compound & case & theory & cleavage energy E$_{cl}$ [J/m^2] \\
\hline
3R-gallium selenide & freestanding sheet, 1L & rev-vdW-DF2 & 0.25 \\